Simulation summary

At the PET-OMAD-S (machine-learned potential) level, TiWC [P3m1] shows a volume of 12.3 Å³/atom.

At the PBE level, Hf3ZrNi7Ge6 [R-3m, rhombohedral] shows a volume of 14.6 Å³/atom.

At the r²SCAN level, CuPt-ordered GaInAs2 shows a volume of 25.6 Å³/atom.

At the AM05 level, Zn4Se3O [P-43m, cubic] shows a volume of 19.3 Å³/atom.